Computed values

wurtzite aluminum nitride (P6_3mc), pair made of scandium replacing aluminum and a nitrogen interstitial, charge +2, spin 1/2, about Cs symmetry, nucleus: N with 1 N at 1.18 Å, 1 Al at 1.93 Å and 1 Sc at 2.34 Å, part of the defect and with the most spin, mean of 2 alike by r2SCAN on HSE06 geometries → ¹⁴N nuclear quadrupole coupling constant 4.63 MHz, integrated spin magnetization in the atom's Voronoi volume 0.391 electrons
clean Ir(111) surface, band of the rock of CH3 bonded to N (the 2nd highest in wavenumber of 3 such; one mode per cell) at the reacting site before the step SiMe3* → SiMe2* + Me* (earlier: SiMe3(NMe2) dissociates at its bond to NMe2), 1.0 nm² supercell by r2SCAN+rVV10 (remark: such values missed their lab check in r2SCAN+rVV10) → harmonic vibrational wavenumber ν̃ 1125 cm-1, ν̃_harm with H replaced by ²H 920 cm-1
gas-phase protolysis MoH2Cp2 + (CH3)2NNH2 → MoH(CH3N(CH3)NH)Cp2 + H2 by transition-state theory with Eckart tunneling on PBE0-D3(BJ)//ωB97X-D3(BJ) (remark: the same calculation in ωB97M-V missed its lab check on rates) → base-10 logarithm of the limiting high-pressure rate constant k∞ in cm³ molecule⁻¹ s⁻¹ at 100 °C -50.9, base-10 logarithm of the limiting high-pressure rate constant k∞ in cm³ molecule⁻¹ s⁻¹ at 200 °C -43.4, base-10 logarithm of the limiting high-pressure rate constant k∞ in cm³ molecule⁻¹ s⁻¹ at 300 °C -38.5, base-10 logarithm of the limiting high-pressure rate constant k∞ in cm³ molecule⁻¹ s⁻¹ at 400 °C -35.0
monolayer MoS2 with one in 16 top-layer S atoms missing, etch step COF2(g) → COF (near the surface, with no covalent bond to it) + F (on 3 Mo) (COF2 breaking its C-F bond), 1.40 nm² supercell by rev-vdW-DF2//r2SCAN+rVV10 (remark: not checked against measurements) → adsorption energy ΔE_ads of the unreacted species (more negative = more strongly bound) -0.23 eV, ΔE (separated reactants → product) 0.69 eV
zircon-type hafnium silicate, antimony replacing hafnium, total spin moment of 1 μB in the 0 charge state and 0 μB in the -1 charge state by HISS (remark: one charge is never the lowest (negative U)) → ΔQ (0/-1) 1.84 amu^½ Å, max. atomic displacement, 0/-1 0.11 Å
amorphous mixed oxide of indium, gallium and zinc in the atomic proportions 5:1:6, O atom (neighbours Ga at 1.85 Å (which has 4 O), Zn at 2.10 Å (4 O), Zn at 2.11 Å (4 O), In at 2.48 Å (6 O); 1.64 Å from the defect) at an O vacancy (charge +2; the missing O was bonded to 1 In, 1 Ga and 2 Zn; nearest metals Zn at 1.9 Å, Zn at 2.2 Å, Ga at 2.4 Å, In at 2.6 Å and Zn at 3.1 Å) by DFT-r2SCAN (remark: not checked against measurements; a learned potential made the glass; without the cell's charged background, about 0.2 eV higher per unit of positive charge; with the core hole its sign may differ) → initial-state O 1s core-level binding energy shift relative to the O average in the defect-free film 0.65 eV, initial-state oxygen 1s core-electron binding energy minus that of the same atom without the defect 0.35 eV
Ge(100)-2×1 with the dangling bond of every dimer atom saturated by one H, etch step (*Ge)2(*GeH)Ge(OH) + H2O(g) + H2O(g) → (*Ge)(*GeH)Ge(OH)2 + *GeH + H2O(g) (H2O breaking the Ge-Ge back bond, with a second H2O as the proton's relay), 1.28 nm² supercell by HSE06-D3(BJ)//r2SCAN+rVV10 (remark: not checked against measurements) → total binding energy of the two coadsorbed reactants relative to the free molecules and surface (negative if bound) -0.92 eV, E_rxn (non-interacting products minus non-interacting reactants) 0.58 eV, reaction energy ΔEr (free reactants to adsorbed products, desorption excluded) 0.11 eV, desorption energy E_des of the volatile product 0.47 eV
cubic Y2O3 (Ia-3), Ge on Y's site next to interstitial O, charge +2, spin 1/2, on the Y site with 6 O at a mean 2.28 Å, about C1 symmetry, nucleus: Y with 6 O at 2.20 to 2.46 Å, 2.35 Å from the atom with the most spin by PBEsol on HSE06 geometries (remark: the isotropic part lacks core polarization) → isotropic hyperfine constant a of yttrium-89 3.89 MHz, ⁸⁹Y dipolar hyperfine coupling constant T (A∥ = A_iso + 2T) 0.07 MHz
IrSi (iridium monosilicide) (Pnma), niobium replacing silicon by PBEsol on r2SCAN geometries (remark: not checked against measurements) → dissolution energy of Nb with elemental bulk Nb and Si as reference states 1.73 eV
the reaction WCl6(g) + 5 SiH3CH3(g) → WSi2(s) + 3 SiCl2(g) + 15/2 H2(g) + 5 CH3(g) by CCSD(T) with measured sublimation enthalpies and rev-vdW-DF2's formation energy of the solid → enthalpy of reaction at 298 K 8.65 eV
amorphous phase of GeS2, one Xe atom, single-cell bottleneck, center-to-nearest-atom distance 2.59 Å in the pristine glass, closest approach 3.30 Å between Xe and S by rev-vdW-DF2 on r2SCAN+rVV10 geometries (remark: not checked against measurements; a learned potential made the glass; the top is approximate, as no saddle converged) → permeation activation energy EP (maximum along the most favorable pathway through the glass, measured from the free gas) 0.77 eV, diffusion barrier (highest point on the lowest-barrier path through the glass, relative to the lowest-energy site) 0.76 eV
MgO (magnesium oxide) (Fm-3m), pair made of lithium replacing magnesium and titanium replacing magnesium, charge 0, spin 1/2, about Cs symmetry, nucleus: Li with 6 O at 2.08 to 2.24 Å, part of the defect, 3.0 Å from the atom with the most spin by DD-PBE0 on HSE06 geometries → a_iso(⁷Li) -0.08 MHz, dipolar HFCC A_dip of ⁷Li (A∥ = A_iso + 2A_dip) 1.08 MHz, ⁷Li quadrupolar coupling constant CQ -0.02 MHz, integrated spin magnetization in the atom's Voronoi volume 0.000 electrons
aqueous hydrolysis of the Si-N bond of Si(OSiH3)(NH2)2-NHSiH3 (SiON cluster model) assisted by NH3, 1 M etchant, 3 more waters treated explicitly, associative channel by r2SCAN-D4/SMD//B3LYP-D4 (remark: this method missed its lab check) → ΔG of the reactant complex vs. separated reactants (25 °C) 17.3 kJ/mol, Gibbs free energy change at 25 °C from the separated reactants to transition state 1 (Si-O bond-forming step) 46.0 kJ/mol, ΔG(INT1, adduct) at 25 °C relative to separated reactants 38.6 kJ/mol, ΔG of the second intermediate vs. separated reactants (adduct, 25 °C) 35.4 kJ/mol, G_rel of the 3rd intermediate (adduct, T = 25 °C, zero at isolated reactants) -11.4 kJ/mol, G_rel of the 4th TS (H transfer, 25 °C, zero at separated reactants) 32.0 kJ/mol
amorphous In-Ga-O with In:Ga = 2:1, 108 O atoms, no defects, quench #5 by DFT-r2SCAN (remark: not checked against measurements; a learned potential made the glass) → mean initial-state O 1s core-level shift (CLS) of the 24 sites with 2 In and 1 Ga nearest neighbours, relative to the mean binding energy of all O sites -0.07 eV, mean initial-state O 1s core-level shift (CLS) of the 9 sites with 2 In and 2 Ga nearest neighbours, relative to the mean binding energy of all O sites 0.20 eV, average initial-state O 1s binding energy shift of the 8 atoms coordinated by 3 In, relative to the average over all O atoms -0.28 eV, mean initial-state O 1s core-level shift (CLS) of the 37 sites with 3 In and 1 Ga nearest neighbours, relative to the mean binding energy of all O sites 0.12 eV, average initial-state O 1s binding energy shift of the 15 atoms coordinated by 4 In, relative to the average over all O atoms -0.06 eV, mean initial-state O 1s core-level shift (CLS) of the 13 sites with 1 In and 2 Ga nearest neighbours, relative to the mean binding energy of all O sites -0.15 eV
amorphous In-Ga-Zn oxide (In:Ga:Zn = 2:3:1), O atom (of a hydroxyl; neighbours In at 2.20 Å (which has 6 O), In at 2.24 Å (5 O), In at 2.26 Å (5 O); H at 0.980 Å; 0.98 Å from the defect) at interstitial H (charge +1; as a hydroxyl; nearest metals Zn at 2.5 Å, Ga at 2.6 Å, In at 2.6 Å, In at 2.7 Å and In at 2.7 Å) by r2SCAN with a full core hole (remark: such values missed their lab check; a learned potential made the glass) → shift in the O K-edge absorption threshold with respect to the same atom without the defect 2.24 eV, defect-induced shift of the same atom's O K-edge absorption centroid 0.95 eV
α-beryllium oxide, fluorine interstitial, in the lowest-energy configuration along its migration path by DFT-HSE06 (remark: a rival form or path lies close; not checked against measurements) → relaxation volume ΔV_rel of the +1 charge state, Fermi energy at the valence band edge 12.6 Å³, ΔV_rel (q = +1, EF = EC) 20.6 Å³
the gas-phase ligand exchange RuOF4 + TiCl4 → RuOClF3 + TiCl3F by transition-state theory with Eckart tunneling on PBE0-D3(BJ)//ωB97X-D3(BJ) (remark: not checked against measurements) → base-10 logarithm of the limiting high-pressure rate constant k∞ in cm³ molecule⁻¹ s⁻¹ at 100 °C -17.1, base-10 logarithm of the limiting high-pressure rate constant k∞ in cm³ molecule⁻¹ s⁻¹ at 200 °C -16.5, base-10 logarithm of the limiting high-pressure rate constant k∞ in cm³ molecule⁻¹ s⁻¹ at 300 °C -16.1, base-10 logarithm of the limiting high-pressure rate constant k∞ in cm³ molecule⁻¹ s⁻¹ at 400 °C -15.8
reaction Rh(MeCp)(chd)(g) + 12 HCOOH(g) → Rh(s) + 24 CO(g) + 39/2 H2(g), chd: 1,3-cyclohexadiene by ωB97M(2) with measured sublimation enthalpies (remark: the same calculation in ωB97M-V missed its lab check) → enthalpy of reaction at 298 K 18.11 eV
gas-phase reaction RuCp2 + Si(OCH3)(OSiH3)3 → Ru(CH3O)Cp + Si(OSiH3)3(cyclo[CHCHCHCHCH]), second reactant: a molecular model of a methoxy group; surface modeled: silica by ωB97X-D3(BJ) → r_Ru–O (new bond in product 1) 1.85 Å, Mayer bond order of the new Ru-O bond in the first product 0.80, Hirshfeld atomic charge of ruthenium in product 1 0.34 e, length of the new silicon–carbon bond in the second reaction product 1.87 Å, BO_Mayer(Si–C) of the new bond in product 2 0.98, reaction-site Si charge in product 2 (Hirshfeld partitioning) 0.56 e
BeSe (beryllium selenide) (F-43m), [100] tensile deformation with full transverse and shear relaxation by DFT-PBEsol (remark: not checked against measurements; in r2SCAN an instability sets in before the peak) → engineering strain at the peak of the tensile stress–strain curve 47.5 %
Ga2O3 (amorphous), O atom (neighbours Ga at 1.84 Å (which has 4 O), Ga at 1.91 Å (4 O), Ga at 2.01 Å (3 O); 2.95 Å from the defect) at an O vacancy (charge 0; the missing O was bonded to 3 Ga; nearest metals Ga at 1.4 Å, Ga at 1.5 Å, Ga at 2.3 Å, Ga at 3.3 Å and Ga at 3.3 Å) by r2SCAN ΔSCF (remark: not checked against measurements; a learned potential made the glass) → O 1s core-level shift (CLS) from the mean O binding energy in the pristine film 0.41 eV
rutile GeO2 (P42/mnm), Sr on Ge's site by DD-RSH-CAM → nearest-neighbor Sr-O distance (charge state 0) 2.19 Å, Sr dopant offset from the lattice site at q = 0 0.34 Å, nearest-neighbor Sr-O distance (charge state -1) 2.17 Å, Sr dopant offset from the lattice site at q = -1 0.31 Å, nearest-neighbor Sr-O distance (charge state -2) 2.18 Å, Sr dopant offset from the lattice site at q = -2 0.20 Å
an interstitial O2 molecule in amorphous Ga-Zn oxide (Ga:Zn = 1:1) by HSE06 (relaxed in HSE06) (remark: a learned potential made the glass; not checked against measurements; it may sooner change its charge at most sites; a lower hop is often missed; one hop doesn't show how mobile it is) → standard deviation across sites adjoining voids of the lowest barrier height ΔE‡ for one-step relocation of O2 (net charge 0) 0.50 eV
gas-phase protolysis SiH(N(CH3)2)3 + HBr → SiBr(N(CH3)2)3 + H2 by ωB97X-D3(BJ) → r_Si–Br (new bond in product 1) 2.26 Å, Mayer bond order of the new Si-Br bond in the first product 1.04, Hirshfeld atomic charge of silicon in product 1 0.43 e, bond length d_H-H (new bond in product 2) 0.76 Å, Mayer bond order between the two newly bonded H atoms of the second product 1.00